DFT results

1. O6PtTaZn in P42nm: DFT-r2SCAN Pt spin moment magnitude (with SOC) 0.15 μB, spin contribution to the total magnetic moment with SOC 0.52 μB per formula unit
2. Eu2Re6S11 in R-3c: DFT-r2SCAN Eu spin moment magnitude (with SOC) 6.82 μB, spin contribution to the total magnetic moment with SOC 13.95 μB per formula unit